Computed values

compound & space group & case & method & result & observed \\
\hline
L12 TiAl$_{3}$ & #221 & - & HSE06 & theoretical band-gap energy 0.00 eV & TiAl3 (phase not stated): band gap 0 eV (metallic, no gap) \\
Al$_{2}$SbAs & #65 & 3 + 3 superlattice & HSE06 & average distance d$_{avg}$ from Sb to the 4 nearest atoms 2.648 Å & - \\
Mo$_{4}$C$_{3}$ & #166 & - & LDA & average volume per atom 11.0 Å^3/atom & - \\
PbAt$_{2}$ & - & two-dimensional structure, two layers, parallel, At over Pb & HSE06 & theoretical minimum direct band gap 2.569 eV & - \\